Calculated properties

AgCuIn₆(110) surface (C2/m, no. 12), film thickness 7.8 Å | DFT-PBEsol | surface energy: 0.48 J/m²
Mo₂Ta₃W(010) surface (Amm2, no. 38), film thickness 6.4 Å | DFT-PBEsol | surface energy: 3.68 J/m²
NiCoPd (P3m1), (11-20) surface, 6.6 Å film | DFT-PBE | surface energy: 1.77 J/m²
CdPbS₂(112̄0) surface (R3̄m, no. 166), film thickness 8.0 Å | DFT-PBEsol | surface energy: 0.43 J/m²
Nb₃V(100) surface (Pmma, no. 51), film thickness 4.8 Å | DFT (r2SCAN) (remark: doubtful: it includes the strain energy of another functional's geometry) | surface energy: 2.33 J/m²
C₃Hf₂Zr(101̄0) surface (P3̄m1, no. 164), film thickness 11.3 Å | SevenNet-0 (machine-learned potential) | surface energy: 3.61 J/m²
Ga2Al3As4Sb (R3m), (11-20) surface, 4.1 Å film | PBE+D4 (remark: doubtful: it includes the strain energy of another functional's geometry) | surface energy: 0.71 J/m²
O₂Zr(100) surface (Pca2₁, no. 29), film thickness 5.3 Å | DFT (LDA) (remark: doubtful: it includes the strain energy of another functional's geometry) | surface energy: 1.56 J/m² [experiment: O2Zr (monoclinic, P21/c): mean surface energy 3.4 J/m² (surface enthalpy, anhydrous surface, averaged over facets, calorimetry on nanoparticles)]
TaNbW2O8 (Cmm2), (010) surface, 10.5 Å film | DFT-PBE (remark: doubtful: it includes the strain energy of another functional's geometry) | surface energy: 1.38 J/m²
trigonal Te(0001) surface (P3₁21, no. 152), film thickness 9.9 Å | DFT (r2SCAN) | surface energy: 0.38 J/m²
B31 GeRh(001) surface, film thickness 9.7 Å | DFT-PBEsol | surface energy: 1.84 J/m²
In2AsSb (P3m1), (11-20) surface, 8.9 Å film | DFT-PBEsol | surface energy: 0.39 J/m²
orthorhombic Ca₂Sn(001) surface, film thickness 4.8 Å | DFT-PBE | surface energy: 0.79 J/m²
CrAu4 (I4/m), (110) surface, 9.3 Å film | DFT (r2SCAN) (remark: doubtful: it includes the strain energy of another functional's geometry) | surface energy: 1.18 J/m²
RbSmTe₂(112̄0) surface (R3̄m, no. 166), film thickness 4.6 Å | DFT-PBEsol | surface energy: 0.39 J/m²
CsCl-type RuTi(110) surface, film thickness 6.5 Å | BLYP (remark: doubtful: it includes the strain energy of another functional's geometry) | surface energy: 1.90 J/m²
Bh CoPt(112̄0) surface, film thickness 8.0 Å | DFT (LDA) (remark: doubtful: it includes the strain energy of another functional's geometry) | surface energy: 2.64 J/m²
hexagonal close-packed Zr(112̄0) surface, film thickness 9.6 Å | BLYP (remark: doubtful: it includes the strain energy of another functional's geometry) | surface energy: 1.27 J/m² [experiment: Zr (α (hcp), P63/mmc): mean surface energy 1.9 J/m²]
Co₂Mn(0001) surface (P3̄m1, no. 164), film thickness 17.6 Å | PET-OMat-S (machine-learned potential) | surface energy: 2.16 J/m²
orthorhombic Ag₂O₄S(001) surface (Fddd, no. 70), film thickness 9.2 Å | DFT-PBE | surface energy: 0.30 J/m²
CuPt-ordered Ga₀.₅Al₀.₅As(112̄0) surface, film thickness 8.0 Å | MS2 (remark: doubtful: it includes the strain energy of another functional's geometry) | surface energy: 0.79 J/m²
BiCoTi(110) surface (F4̄3m, no. 216), film thickness 6.3 Å | DFT-PBEsol | surface energy: 1.67 J/m²
chalcopyrite CuGaSe₂(110) surface (I4̄2d, no. 122), film thickness 5.9 Å | PET-OMAD-S (machine-learned potential) | surface energy: 0.35 J/m²
ordered In₀.₅Al₀.₅N(010) surface (Cm, no. 8), film thickness 8.3 Å | SCAN (remark: doubtful: it includes the strain energy of another functional's geometry) | surface energy: 1.80 J/m²
ordered Mg₀.₅Zn₀.₅O(100) surface (Ama2, no. 40), film thickness 4.9 Å | DFT-PBE | surface energy: 1.30 J/m²
C₂ScV(112̄0) surface (R3̄m, no. 166), film thickness 7.7 Å | WC (remark: doubtful: it includes the strain energy of another functional's geometry) | surface energy: 2.90 J/m²
TaW₃(010) surface (Cmmm, no. 65), film thickness 6.8 Å | DFT-PBEsol | surface energy: 3.47 J/m²
GaGdO₃(001) surface (C2/m, no. 12), film thickness 5.8 Å | DFT-PBEsol | surface energy: 1.41 J/m²
baddeleyite-type O₂Ti(001) surface (P2₁/c, no. 14), film thickness 7.4 Å | SevenNet-0 (machine-learned potential) (remark: doubtful: the cells may differ in a second way, such as a distortion that only some of them made, so their differences needn't come from the stated change) | surface energy: 0.55 J/m² [experiment: O2Ti (rutile, P42/mnm): mean surface energy 2.2 J/m² (surface enthalpy)]
fluorite-type Al₂Au(111) surface, film thickness 13.9 Å | MS2 (remark: doubtful: it includes the strain energy of another functional's geometry) | surface energy: 1.25 J/m²
Al₃As₂P(100) surface (I4̄m2, no. 119), film thickness 7.9 Å | DFT (r2SCAN) (remark: doubtful: it includes the strain energy of another functional's geometry) | surface energy: 0.91 J/m²
hcp Ru (P63/mmc), (11-20) surface, 9.5 Å film | PW91 (remark: doubtful: it includes the strain energy of another functional's geometry) | surface energy: 3.39 J/m²